Relaxed structures from a DFT study of an adatom of Fe on free-standing monolayer 2H-MoSe2

They can include metastable forms and reference structures, such as a clean host or a free molecule. Learned potentials proposed many of the starting structures, and made any amorphous part.

A slab (FeMo36Se72, charge -1, net moment 5 μB), relaxed in r2SCAN+rVV10:
109
Lattice="19.822 0 0 -9.911 17.1663 0 0 0 19" pbc="T T F"
Se 0.005 1.946 7.085
Se 3.303 1.906 7.115
Se 6.609 1.905 7.115
Se 9.911 1.905 7.115
Se 13.217 1.906 7.114
Se 16.515 1.946 7.085
Se -1.651 4.769 7.132
Se 1.658 4.777 7.121
Se 4.958 4.777 7.121
Se 8.26 4.777 7.123
Se 11.562 4.777 7.121
Se 14.862 4.777 7.121
Se -3.304 7.633 7.131
Se 0.002 7.633 7.131
Se 3.309 7.641 7.134
Se 6.611 7.646 7.139
Se 9.909 7.646 7.139
Se 13.211 7.641 7.134
Se -4.959 10.492 7.14
Se -1.651 10.487 7.133
Se 1.657 10.492 7.14
Se -6.617 13.344 7.149
Se -3.304 13.342 7.128
Se 0.002 13.342 7.128
Se 3.315 13.344 7.149
Se -8.22 16.163 7.088
Se -4.943 16.198 7.117
Se -1.651 16.205 7.119
Se 1.641 16.198 7.117
Se 4.919 16.163 7.088
Se 4.969 10.513 7.155
Se 8.26 10.515 7.165
Se 11.551 10.513 7.155
Se 8.26 16.198 7.212
Se 6.679 13.41 7.264
Se 9.841 13.41 7.264
Mo 0.08 0.043 8.701
Mo 16.441 0.043 8.701
Mo -1.651 2.862 8.779
Mo 1.652 2.868 8.767
Mo 4.959 2.863 8.769
Mo 8.26 2.862 8.772
Mo 11.561 2.863 8.769
Mo 14.868 2.868 8.767
Mo -3.305 5.725 8.783
Mo 0.003 5.725 8.783
Mo 3.307 5.727 8.782
Mo 6.608 5.726 8.782
Mo 9.912 5.726 8.782
Mo 13.213 5.727 8.782
Mo -4.953 8.583 8.792
Mo -1.651 8.581 8.789
Mo 1.651 8.583 8.792
Mo 4.956 8.589 8.798
Mo 8.26 8.589 8.804
Mo 11.564 8.589 8.798
Mo -6.6 11.443 8.807
Mo -3.3 11.44 8.791
Mo -0.002 11.44 8.791
Mo 3.298 11.443 8.807
Mo 6.606 11.438 8.835
Mo 9.914 11.438 8.835
Mo -8.238 14.306 8.828
Mo -4.947 14.299 8.787
Mo -1.651 14.3 8.781
Mo 1.645 14.299 8.787
Mo 4.936 14.306 8.828
Mo -6.598 17.154 8.762
Mo -3.3 17.163 8.774
Mo -0.002 17.163 8.774
Mo 3.296 17.154 8.762
Mo 8.26 14.399 9.02
Se 3.309 1.901 10.416
Se 6.608 1.907 10.427
Se 9.912 1.907 10.427
Se 13.211 1.901 10.416
Se -1.651 4.767 10.435
Se 1.656 4.766 10.435
Se 4.957 4.763 10.434
Se 8.26 4.765 10.434
Se 11.563 4.763 10.434
Se 14.864 4.766 10.435
Se -3.302 7.625 10.446
Se 0 7.625 10.446
Se 3.303 7.626 10.447
Se 6.606 7.624 10.45
Se 9.914 7.624 10.45
Se 13.217 7.626 10.447
Se -1.651 10.486 10.448
Se -3.296 13.351 10.444
Se -0.006 13.351 10.444
Se -8.272 16.234 10.433
Se -4.955 16.216 10.433
Se -1.651 16.212 10.433
Se 1.653 16.216 10.433
Se 4.97 16.234 10.433
Se 0.006 1.905 10.47
Se 16.513 1.905 10.47
Se -4.945 10.485 10.454
Se 1.643 10.485 10.454
Se 4.94 10.482 10.473
Se 8.26 10.48 10.486
Se 11.58 10.482 10.473
Se 6.54 13.323 10.521
Se 9.98 13.323 10.521
Se -6.579 13.35 10.468
Se 3.276 13.35 10.468
Fe 18.171 -0.001 10.613
Se 8.261 15.387 11.915

A slab (FeMo36Se72, charge -1, net moment 1 μB), relaxed in r2SCAN+rVV10:
109
Lattice="19.822 0 0 -9.911 17.1663 0 0 0 19" pbc="T T F"
Se 3.295 1.905 7.337
Se 6.606 1.907 7.328
Se 9.914 1.907 7.34
Se 1.645 4.756 7.339
Se 4.952 4.767 7.328
Se 8.258 4.768 7.326
Se 11.564 4.766 7.339
Se 14.868 4.765 7.344
Se -3.302 7.621 7.333
Se 0 7.626 7.326
Se 3.304 7.629 7.327
Se 6.606 7.632 7.327
Se 9.911 7.63 7.327
Se 13.218 7.63 7.325
Se -4.952 10.49 7.323
Se -1.649 10.489 7.323
Se 1.655 10.493 7.326
Se 4.962 10.501 7.339
Se 8.257 10.498 7.336
Se 11.567 10.491 7.323
Se -3.301 13.35 7.323
Se -6.609 13.353 7.329
Se 0.009 13.355 7.334
Se -4.954 16.209 7.324
Se -1.65 16.21 7.325
Se 1.657 16.214 7.344
Se -0.008 1.898 7.366
Se 13.207 1.912 7.36
Se 16.504 1.868 7.446
Se -1.658 4.753 7.351
Se 3.315 13.365 7.35
Se 6.611 13.362 7.364
Se 9.908 13.357 7.351
Se -8.265 16.213 7.352
Se 4.986 16.246 7.448
Se 8.265 16.208 7.391
Mo 0.017 0.002 9.03
Mo 13.16 0.036 9.033
Mo -1.626 2.868 9.027
Mo 1.653 2.855 9.009
Mo 4.955 2.86 8.985
Mo 8.254 2.864 8.985
Mo 11.553 2.867 9.009
Mo 14.807 2.891 9.033
Mo 0.001 5.729 8.992
Mo 3.302 5.722 8.985
Mo 6.607 5.722 8.982
Mo 9.906 5.725 8.985
Mo 13.214 5.736 8.992
Mo 16.514 5.724 9.003
Mo -4.954 8.587 8.982
Mo -1.65 8.587 8.983
Mo 1.652 8.583 8.982
Mo 4.955 8.583 8.985
Mo 8.26 8.583 8.984
Mo 11.567 8.586 8.98
Mo -6.602 11.442 8.982
Mo -3.3 11.443 8.979
Mo -0.001 11.441 8.983
Mo 3.299 11.44 8.991
Mo 6.614 11.445 9.008
Mo 9.923 11.432 8.989
Mo -8.247 14.298 9.001
Mo -4.951 14.301 8.982
Mo -1.654 14.302 8.983
Mo 1.65 14.309 9.003
Mo 4.965 14.278 9.027
Mo 8.263 14.287 9.029
Mo -6.591 17.161 8.99
Mo -3.304 17.161 8.981
Mo -0.012 17.159 8.992
Mo 6.686 17.125 9.091
Se 6.606 1.904 10.638
Se 9.893 1.906 10.65
Se 1.654 4.774 10.649
Se 4.956 4.769 10.639
Se 8.255 4.771 10.641
Se 11.554 4.785 10.65
Se -3.302 7.641 10.644
Se 0.002 7.638 10.643
Se 3.303 7.63 10.64
Se 6.607 7.629 10.639
Se 9.913 7.632 10.638
Se 13.215 7.643 10.642
Se -4.95 10.492 10.638
Se -1.652 10.491 10.64
Se 1.646 10.485 10.643
Se 4.952 10.485 10.649
Se 8.269 10.481 10.65
Se 11.575 10.483 10.643
Se -6.592 13.343 10.646
Se -3.302 13.346 10.639
Se -0.008 13.345 10.644
Se -4.943 16.205 10.644
Se -1.663 16.206 10.643
Se 0.012 1.914 10.69
Se 3.315 1.903 10.65
Se 13.183 1.925 10.697
Se -1.64 4.793 10.662
Se 14.848 4.809 10.67
Se 3.29 13.33 10.662
Se 6.607 13.336 10.691
Se 9.936 13.319 10.658
Se -8.218 16.206 10.659
Se 1.609 16.209 10.671
Se 16.496 2.05 10.8
Se 8.424 16.115 10.844
Se 4.829 16.163 10.795
Fe 6.646 17.15 11.677

A slab (FeMo36Se72, charge -1, net moment 3 μB), relaxed in r2SCAN+rVV10:
109
Lattice="19.822 0 0 -9.911 17.1663 0 0 0 19" pbc="T T F"
Se -0.005 1.904 7.306
Se 3.296 1.907 7.278
Se 6.608 1.906 7.265
Se 9.919 1.907 7.279
Se 13.22 1.904 7.306
Se -1.656 4.748 7.298
Se 14.871 4.748 7.299
Se 1.648 4.761 7.278
Se 4.954 4.767 7.265
Se 8.261 4.767 7.265
Se 11.567 4.761 7.279
Se -3.304 7.62 7.274
Se -0.002 7.627 7.268
Se 3.303 7.629 7.265
Se 6.608 7.631 7.265
Se 9.912 7.629 7.266
Se 13.217 7.627 7.268
Se -4.956 10.49 7.266
Se -1.652 10.49 7.266
Se 1.652 10.493 7.268
Se 4.96 10.497 7.279
Se 8.255 10.497 7.279
Se 11.562 10.493 7.268
Se -6.615 13.356 7.274
Se -3.304 13.351 7.266
Se 0.008 13.356 7.274
Se 3.318 13.365 7.298
Se 6.607 13.358 7.306
Se 9.896 13.365 7.299
Se -8.278 16.218 7.298
Se -4.958 16.211 7.268
Se -1.649 16.211 7.268
Se 1.671 16.218 7.299
Se 16.518 1.865 7.385
Se 4.991 16.233 7.385
Se 8.223 16.233 7.385
Mo 6.607 -0.001 8.923
Mo 1.654 2.862 8.948
Mo 4.959 2.862 8.924
Mo 8.256 2.862 8.924
Mo 11.561 2.862 8.948
Mo -3.304 5.727 8.948
Mo 0.004 5.731 8.933
Mo 3.306 5.724 8.924
Mo 6.608 5.722 8.92
Mo 9.909 5.724 8.924
Mo 13.211 5.731 8.934
Mo -4.954 8.585 8.926
Mo -1.654 8.585 8.925
Mo 1.652 8.583 8.922
Mo 4.955 8.579 8.924
Mo 8.26 8.579 8.924
Mo 11.563 8.583 8.923
Mo -6.604 11.444 8.925
Mo -3.304 11.444 8.922
Mo -0.003 11.444 8.925
Mo 3.298 11.436 8.933
Mo 6.607 11.441 8.948
Mo 9.917 11.436 8.934
Mo -8.255 14.302 8.948
Mo -4.954 14.302 8.925
Mo -1.653 14.302 8.925
Mo 1.648 14.302 8.948
Mo -6.598 17.164 8.933
Mo -0.009 17.164 8.934
Mo 0.016 0.029 8.975
Mo 13.199 0.029 8.976
Mo -1.619 2.86 8.975
Mo 14.833 2.86 8.976
Mo 4.972 14.276 8.976
Mo 8.242 14.277 8.976
Mo 16.519 0 9.082
Se 0.027 1.922 10.645
Se 3.318 1.908 10.59
Se 6.607 1.906 10.581
Se 9.897 1.908 10.591
Se 13.189 1.922 10.646
Se -1.637 4.796 10.605
Se 1.66 4.779 10.59
Se 4.959 4.77 10.579
Se 8.256 4.77 10.579
Se 11.555 4.779 10.591
Se 14.852 4.796 10.605
Se -3.304 7.641 10.59
Se 0.001 7.639 10.584
Se 3.303 7.629 10.581
Se 6.607 7.625 10.579
Se 9.912 7.629 10.581
Se 13.214 7.639 10.584
Se -4.953 10.492 10.582
Se -1.655 10.492 10.582
Se 1.644 10.484 10.584
Se 4.95 10.477 10.59
Se 8.265 10.477 10.59
Se 11.571 10.484 10.584
Se -6.597 13.345 10.59
Se -3.304 13.348 10.582
Se -0.011 13.345 10.59
Se 3.286 13.324 10.605
Se 6.607 13.321 10.645
Se 9.928 13.325 10.605
Se -8.227 16.211 10.605
Se -4.947 16.208 10.584
Se -1.661 16.208 10.584
Se 1.62 16.211 10.605
Se 16.519 2.059 10.78
Se 4.823 16.136 10.78
Se 8.391 16.136 10.78
Fe 16.518 -0.001 11.735

A slab (FeMo36Se72, charge -1, net moment 5 μB), relaxed in r2SCAN+rVV10:
109
Lattice="19.822 0 0 -9.911 17.1663 0 0 0 19" pbc="T T F"
Se 0.002 1.909 7.201
Se 3.301 1.909 7.179
Se 6.609 1.907 7.169
Se 9.919 1.911 7.187
Se 13.22 1.909 7.222
Se -1.658 4.75 7.205
Se 14.869 4.742 7.219
Se 1.652 4.765 7.18
Se 4.958 4.77 7.17
Se 8.262 4.77 7.176
Se 11.566 4.763 7.194
Se -3.307 7.614 7.188
Se -0.003 7.626 7.175
Se 3.305 7.631 7.171
Se 6.61 7.632 7.177
Se 9.912 7.63 7.18
Se 13.214 7.623 7.187
Se -4.961 10.486 7.181
Se -1.655 10.487 7.176
Se 1.653 10.49 7.176
Se 4.963 10.495 7.19
Se 8.256 10.496 7.195
Se 11.557 10.492 7.187
Se -3.307 13.349 7.175
Se -6.622 13.354 7.187
Se 0.007 13.354 7.18
Se 3.319 13.359 7.208
Se 6.611 13.356 7.226
Se 9.889 13.365 7.22
Se -8.276 16.215 7.203
Se -4.959 16.211 7.173
Se -1.651 16.212 7.174
Se 1.665 16.22 7.205
Se 16.517 1.857 7.304
Se 4.986 16.229 7.303
Se 8.217 16.234 7.304
Mo 3.311 0.003 8.836
Mo 6.605 0.002 8.825
Mo 9.899 0.002 8.839
Mo 1.66 2.865 8.846
Mo 4.961 2.861 8.826
Mo 8.254 2.861 8.831
Mo 0.006 5.726 8.838
Mo 3.307 5.726 8.827
Mo 6.608 5.722 8.827
Mo 9.909 5.726 8.837
Mo -4.954 8.58 8.839
Mo -1.655 8.58 8.833
Mo 1.653 8.58 8.827
Mo 4.953 8.579 8.833
Mo 8.262 8.579 8.838
Mo 11.561 8.581 8.839
Mo -6.608 11.445 8.839
Mo -3.306 11.442 8.83
Mo -0.003 11.444 8.83
Mo 3.3 11.432 8.842
Mo -4.959 14.303 8.831
Mo -1.653 14.302 8.829
Mo 0.024 0.041 8.876
Mo 13.184 0.031 8.888
Mo -1.605 2.858 8.878
Mo 11.557 2.864 8.86
Mo 14.835 2.855 8.902
Mo -3.303 5.721 8.861
Mo 13.209 5.724 8.852
Mo 6.607 11.437 8.863
Mo 9.911 11.437 8.853
Mo -8.259 14.305 8.86
Mo 1.646 14.301 8.853
Mo 4.967 14.265 8.893
Mo 8.24 14.28 8.905
Mo 6.6 17.16 9.015
Se 0.043 1.931 10.544
Se 3.321 1.912 10.49
Se 6.605 1.906 10.483
Se 9.891 1.909 10.498
Se -1.632 4.793 10.511
Se 1.665 4.779 10.491
Se 4.958 4.769 10.481
Se 8.253 4.769 10.486
Se 11.549 4.779 10.505
Se 14.855 4.796 10.524
Se -3.301 7.638 10.499
Se 0.004 7.635 10.487
Se 3.302 7.627 10.485
Se 6.605 7.623 10.487
Se 9.91 7.628 10.494
Se 13.212 7.637 10.498
Se -4.953 10.491 10.49
Se -1.655 10.49 10.485
Se 1.642 10.479 10.487
Se 4.947 10.472 10.5
Se 8.262 10.473 10.506
Se 11.57 10.483 10.498
Se -6.597 13.348 10.499
Se -3.305 13.349 10.484
Se -0.014 13.344 10.493
Se 3.274 13.315 10.515
Se 9.933 13.326 10.524
Se -8.225 16.216 10.509
Se -4.948 16.212 10.485
Se -1.667 16.209 10.485
Se 1.605 16.206 10.512
Se 13.176 1.925 10.556
Se 16.541 2.027 10.633
Se 6.604 13.31 10.559
Se 4.808 16.133 10.623
Se 8.383 16.171 10.631
Fe 6.597 17.156 11.831

A slab (FeMo36Se72, charge -1, net moment 5 μB), relaxed in r2SCAN+rVV10:
109
Lattice="19.822 0 0 -9.911 17.1663 0 0 0 19" pbc="T T F"
Se 0.001 1.907 7.114
Se 3.301 1.907 7.108
Se 6.607 1.905 7.103
Se 9.912 1.907 7.108
Se 13.212 1.907 7.115
Se 16.517 1.901 7.139
Se -1.653 4.764 7.115
Se 1.651 4.766 7.108
Se 4.955 4.767 7.103
Se 8.258 4.767 7.103
Se 11.562 4.765 7.108
Se 14.865 4.764 7.116
Se -3.305 7.624 7.109
Se -0.001 7.628 7.106
Se 3.302 7.629 7.103
Se 6.607 7.628 7.103
Se 9.911 7.629 7.103
Se 13.214 7.628 7.106
Se -4.956 10.49 7.106
Se -1.653 10.49 7.106
Se 1.651 10.49 7.106
Se 4.956 10.49 7.108
Se 8.257 10.49 7.108
Se 11.562 10.489 7.106
Se 6.607 13.348 7.115
Se -6.612 13.353 7.109
Se -3.304 13.35 7.106
Se 0.003 13.353 7.11
Se 3.306 13.352 7.116
Se 9.907 13.352 7.116
Se -8.263 16.213 7.115
Se -4.956 16.212 7.106
Se -1.653 16.212 7.106
Se 1.654 16.213 7.116
Se 4.959 16.214 7.139
Se 8.254 16.214 7.139
Mo 0.011 0.014 8.778
Mo 3.307 0 8.764
Mo 6.606 0 8.76
Mo 9.906 0 8.764
Mo 13.203 0.014 8.779
Mo 16.518 -0.001 8.79
Mo -1.634 2.863 8.778
Mo 1.655 2.862 8.767
Mo 4.957 2.86 8.759
Mo 8.256 2.86 8.759
Mo 11.558 2.862 8.767
Mo 14.847 2.862 8.778
Mo -3.304 5.721 8.77
Mo 0.003 5.724 8.764
Mo 3.304 5.723 8.759
Mo 6.606 5.721 8.757
Mo 9.908 5.723 8.759
Mo 13.21 5.724 8.764
Mo -4.956 8.582 8.762
Mo -1.653 8.582 8.762
Mo 1.652 8.581 8.76
Mo 4.954 8.58 8.759
Mo 8.259 8.58 8.759
Mo 11.561 8.581 8.76
Mo -6.608 11.444 8.762
Mo -3.305 11.443 8.761
Mo -0.001 11.444 8.762
Mo 3.302 11.439 8.764
Mo 6.606 11.439 8.767
Mo 9.911 11.439 8.764
Mo -8.26 14.304 8.77
Mo -4.957 14.303 8.762
Mo -1.652 14.303 8.762
Mo 1.651 14.304 8.77
Mo 4.962 14.287 8.779
Mo 8.251 14.287 8.778
Se 0.016 1.916 10.439
Se 3.31 1.909 10.418
Se 6.606 1.907 10.415
Se 9.903 1.909 10.418
Se 13.197 1.916 10.44
Se -1.646 4.781 10.426
Se 1.657 4.772 10.418
Se 4.957 4.769 10.413
Se 8.256 4.769 10.413
Se 11.556 4.772 10.418
Se 14.859 4.781 10.426
Se -3.304 7.632 10.419
Se 0.001 7.632 10.416
Se 3.303 7.628 10.415
Se 6.606 7.626 10.413
Se 9.91 7.628 10.415
Se 13.212 7.632 10.417
Se -4.955 10.49 10.416
Se -1.654 10.49 10.416
Se 1.649 10.485 10.417
Se 4.954 10.482 10.418
Se 8.259 10.482 10.418
Se 11.564 10.486 10.417
Se -6.605 13.349 10.419
Se -3.305 13.349 10.416
Se -0.004 13.349 10.419
Se 3.295 13.338 10.426
Se 6.607 13.331 10.439
Se 9.918 13.338 10.426
Se -8.245 16.211 10.426
Se -4.952 16.212 10.416
Se -1.657 16.212 10.417
Se 1.636 16.211 10.426
Se 16.518 1.945 10.457
Se 4.922 16.193 10.457
Se 8.291 16.193 10.457
Fe 16.518 0 11.897

A slab (FeMo36Se72, charge -1, net moment 5 μB), relaxed in HSE06:
109
Lattice="19.6876 0 0 -9.8438 17.05 0 0 0 19" pbc="T T F"
Se 0.002 1.937 7.071
Se 3.278 1.889 7.098
Se 6.563 1.889 7.094
Se 9.845 1.889 7.094
Se 13.129 1.889 7.098
Se 16.405 1.937 7.072
Se -1.64 4.745 7.105
Se 1.646 4.746 7.096
Se 4.923 4.74 7.094
Se 8.204 4.739 7.095
Se 11.485 4.74 7.094
Se 14.761 4.746 7.096
Se -3.283 7.587 7.101
Se 0.002 7.587 7.101
Se 3.285 7.59 7.103
Se 6.565 7.589 7.108
Se 9.843 7.588 7.108
Se 13.122 7.59 7.103
Se -4.927 10.427 7.113
Se -1.64 10.423 7.106
Se 1.647 10.427 7.113
Se 4.933 10.44 7.127
Se 8.204 10.437 7.136
Se 11.474 10.44 7.127
Se -6.58 13.26 7.132
Se -3.284 13.258 7.107
Se 0.004 13.258 7.107
Se 3.299 13.26 7.132
Se -8.182 16.059 7.088
Se -4.917 16.091 7.101
Se -1.64 16.097 7.1
Se 1.637 16.091 7.101
Se 4.902 16.059 7.088
Se 6.635 13.315 7.247
Se 9.772 13.315 7.247
Se 8.203 16.078 7.221
Mo 0.061 0.057 8.695
Mo 16.346 0.056 8.695
Mo 4.924 2.843 8.74
Mo 8.204 2.841 8.741
Mo 11.483 2.843 8.74
Mo 1.643 2.855 8.741
Mo 14.764 2.855 8.741
Mo -3.284 5.694 8.749
Mo 0.004 5.694 8.749
Mo 3.285 5.69 8.746
Mo 6.562 5.684 8.746
Mo 9.845 5.684 8.746
Mo 13.122 5.69 8.746
Mo -6.557 17.04 8.743
Mo -3.28 17.047 8.748
Mo -0.001 17.047 8.748
Mo 3.276 17.04 8.743
Mo -1.64 2.86 8.752
Mo -4.921 8.528 8.755
Mo -1.64 8.528 8.753
Mo 1.64 8.528 8.755
Mo 4.921 8.528 8.76
Mo 8.204 8.523 8.765
Mo 11.486 8.528 8.76
Mo -6.558 11.366 8.776
Mo -3.279 11.366 8.759
Mo -0.002 11.366 8.759
Mo 3.277 11.366 8.776
Mo 6.561 11.351 8.801
Mo 9.846 11.351 8.801
Mo -8.19 14.202 8.811
Mo -4.917 14.204 8.762
Mo -1.64 14.205 8.753
Mo 1.636 14.204 8.762
Mo 4.91 14.202 8.811
Mo 8.204 14.264 9.006
Se 0.011 1.926 10.438
Se 3.287 1.892 10.384
Se 6.563 1.896 10.391
Se 9.844 1.896 10.391
Se 13.12 1.892 10.384
Se 16.396 1.926 10.438
Se 1.647 4.745 10.395
Se 4.923 4.733 10.393
Se 8.204 4.733 10.392
Se 11.484 4.734 10.393
Se 14.76 4.745 10.395
Se -1.64 4.753 10.397
Se -3.281 7.581 10.403
Se 0 7.581 10.403
Se 3.28 7.576 10.403
Se 6.56 7.568 10.405
Se 9.847 7.568 10.405
Se 13.127 7.576 10.403
Se -4.912 10.415 10.413
Se -1.64 10.418 10.407
Se 1.632 10.415 10.414
Se 4.906 10.403 10.431
Se 8.204 10.394 10.444
Se 11.502 10.403 10.431
Se -6.534 13.256 10.436
Se -3.274 13.261 10.408
Se -0.006 13.261 10.408
Se 3.253 13.256 10.436
Se -8.224 16.127 10.409
Se -4.923 16.107 10.403
Se -1.64 16.104 10.399
Se 1.642 16.107 10.403
Se 4.944 16.127 10.409
Se 6.489 13.207 10.493
Se 9.918 13.207 10.493
Fe 8.203 17.025 10.678
Se 8.204 15.186 11.929

A slab (FeMo36Se72, charge -1, net moment 3 μB), relaxed in HSE06:
109
Lattice="19.6876 0 0 -9.8438 17.05 0 0 0 19" pbc="T T F"
Se -0.012 1.884 7.078
Se 3.276 1.892 7.062
Se 6.559 1.894 7.059
Se 9.841 1.896 7.064
Se 13.111 1.899 7.072
Se 16.374 1.862 7.13
Se -1.651 4.722 7.073
Se 1.632 4.728 7.067
Se 4.917 4.736 7.058
Se 8.202 4.738 7.059
Se 11.485 4.746 7.065
Se 14.759 4.763 7.05
Se -3.28 7.579 7.067
Se -0.003 7.574 7.062
Se 3.278 7.577 7.06
Se 6.561 7.579 7.059
Se 9.844 7.583 7.06
Se 13.125 7.59 7.061
Se -4.918 10.423 7.061
Se -1.638 10.421 7.06
Se 1.642 10.42 7.063
Se 4.925 10.424 7.066
Se 8.205 10.422 7.064
Se 11.49 10.423 7.061
Se -6.559 13.262 7.063
Se -3.278 13.261 7.061
Se 0.004 13.263 7.065
Se 3.292 13.268 7.075
Se 6.572 13.266 7.08
Se 9.851 13.256 7.075
Se -8.201 16.102 7.078
Se -4.919 16.101 7.06
Se -1.642 16.101 7.06
Se 1.638 16.103 7.065
Se 4.933 16.114 7.109
Se 8.238 16.077 7.054
Mo 3.294 0.001 8.714
Mo 6.562 -0.001 8.709
Mo 13.086 0.016 8.725
Mo -1.631 2.842 8.732
Mo 1.641 2.834 8.717
Mo 4.919 2.842 8.709
Mo 8.196 2.844 8.708
Mo 11.471 2.856 8.715
Mo 14.703 2.917 8.725
Mo -0.006 5.684 8.714
Mo 3.279 5.682 8.709
Mo 6.559 5.683 8.707
Mo 9.84 5.69 8.709
Mo 13.127 5.706 8.715
Mo 16.401 5.689 8.721
Mo -4.922 8.534 8.712
Mo -1.639 8.53 8.712
Mo 1.639 8.523 8.71
Mo 4.92 8.524 8.71
Mo 8.202 8.526 8.71
Mo 11.486 8.532 8.711
Mo -6.556 11.368 8.713
Mo -3.277 11.368 8.711
Mo 0 11.366 8.712
Mo 3.28 11.363 8.715
Mo 6.569 11.362 8.718
Mo 9.853 11.357 8.716
Mo -8.191 14.201 8.722
Mo -4.917 14.207 8.712
Mo -1.641 14.208 8.711
Mo 1.639 14.21 8.72
Mo 4.931 14.192 8.735
Mo 8.221 14.2 8.733
Mo -9.841 17.043 8.733
Mo -0.008 17.045 8.713
Mo 6.654 16.96 8.75
Se 0.003 1.897 10.384
Se 3.285 1.895 10.364
Se 6.559 1.896 10.358
Se 9.833 1.898 10.359
Se 13.096 1.909 10.378
Se 16.38 1.908 10.377
Se -1.643 4.741 10.371
Se 1.639 4.735 10.36
Se 4.92 4.737 10.357
Se 8.2 4.738 10.356
Se 11.478 4.751 10.361
Se 14.755 4.779 10.392
Se -3.28 7.587 10.363
Se -0.001 7.578 10.361
Se 3.279 7.576 10.359
Se 6.561 7.576 10.357
Se 9.843 7.581 10.359
Se 13.123 7.593 10.364
Se -4.916 10.424 10.363
Se -1.639 10.422 10.362
Se 1.639 10.416 10.361
Se 4.923 10.415 10.362
Se 8.207 10.413 10.365
Se 11.493 10.418 10.364
Se 6.571 13.247 10.385
Se 9.866 13.24 10.373
Se -6.55 13.258 10.367
Se -3.278 13.261 10.362
Se -0.003 13.259 10.363
Se 3.276 13.251 10.371
Se -8.179 16.099 10.368
Se -4.914 16.101 10.363
Se -1.645 16.102 10.362
Se 1.62 16.1 10.375
Se 4.892 16.088 10.4
Se 8.272 16.058 10.451
Fe 6.567 17.046 11.95

A slab (FeMo36Se72, charge -1, net moment 1 μB), relaxed in HSE06:
109
Lattice="19.6876 0 0 -9.8438 17.05 0 0 0 19" pbc="T T F"
Se 3.273 1.894 7.245
Se 6.562 1.896 7.232
Se 9.852 1.895 7.245
Se 1.632 4.73 7.245
Se 4.919 4.733 7.23
Se 8.206 4.734 7.23
Se 11.493 4.732 7.244
Se 14.769 4.747 7.236
Se -1.643 4.753 7.231
Se -3.281 7.584 7.232
Se -0.001 7.586 7.223
Se 3.281 7.577 7.225
Se 6.563 7.576 7.226
Se 9.845 7.577 7.226
Se 13.128 7.585 7.224
Se -4.92 10.428 7.22
Se -1.64 10.428 7.22
Se 1.639 10.423 7.224
Se 4.926 10.424 7.239
Se 8.201 10.424 7.239
Se 11.489 10.422 7.225
Se -6.564 13.268 7.236
Se -3.28 13.267 7.226
Se 0.005 13.269 7.236
Se -4.92 16.104 7.232
Se -1.64 16.105 7.232
Se -0.008 1.875 7.289
Se 13.131 1.879 7.288
Se 3.285 13.265 7.258
Se 6.563 13.266 7.278
Se 9.844 13.262 7.259
Se -8.204 16.105 7.264
Se 1.644 16.107 7.264
Se 4.917 16.103 7.331
Se 8.215 16.094 7.326
Se 16.408 1.821 7.396
Mo 6.564 -0.001 8.881
Mo 1.648 2.845 8.908
Mo 4.924 2.843 8.883
Mo 8.2 2.843 8.883
Mo 11.476 2.848 8.908
Mo -1.59 2.937 8.929
Mo 14.712 2.925 8.931
Mo -3.281 5.702 8.897
Mo -0.006 5.71 8.887
Mo 3.281 5.687 8.879
Mo 6.563 5.682 8.876
Mo 9.844 5.688 8.879
Mo 13.131 5.709 8.887
Mo -4.923 8.541 8.873
Mo -1.638 8.541 8.873
Mo 1.639 8.531 8.873
Mo 4.921 8.521 8.877
Mo 8.205 8.521 8.877
Mo 11.488 8.529 8.873
Mo 9.857 11.35 8.886
Mo -6.556 11.367 8.877
Mo -3.28 11.372 8.872
Mo -0.004 11.368 8.876
Mo 3.27 11.352 8.886
Mo 6.564 11.356 8.903
Mo -8.188 14.202 8.906
Mo -4.916 14.208 8.881
Mo -1.644 14.209 8.881
Mo 1.629 14.204 8.905
Mo 4.912 14.171 8.937
Mo 8.216 14.168 8.938
Mo -6.544 17.046 8.895
Mo -0.016 17.046 8.895
Mo 13.078 0 8.953
Mo 6.573 16.895 9.02
Mo -9.799 17.04 8.953
Se 3.296 1.898 10.544
Se 6.562 1.895 10.531
Se 9.828 1.898 10.544
Se 4.922 4.74 10.527
Se 8.202 4.74 10.527
Se 1.642 4.756 10.535
Se 11.482 4.757 10.536
Se -3.281 7.606 10.527
Se 0.001 7.601 10.528
Se 3.278 7.58 10.524
Se 6.563 7.573 10.525
Se 9.847 7.58 10.525
Se 13.126 7.6 10.529
Se -4.916 10.427 10.525
Se -1.643 10.427 10.525
Se 1.629 10.412 10.529
Se 4.914 10.403 10.535
Se 8.212 10.402 10.536
Se 11.499 10.41 10.53
Se -6.542 13.25 10.538
Se -3.28 13.258 10.528
Se -0.017 13.252 10.537
Se -4.904 16.098 10.537
Se -1.656 16.098 10.537
Se 0.02 1.914 10.574
Se 13.101 1.917 10.577
Se 16.408 2.032 10.622
Se -1.63 4.809 10.576
Se 14.756 4.803 10.573
Se 3.251 13.217 10.555
Se 6.563 13.225 10.577
Se 9.878 13.214 10.556
Se -8.142 16.088 10.569
Se 1.583 16.09 10.569
Se 4.762 15.987 10.697
Se 8.367 15.982 10.7
Fe 6.568 17.021 11.78
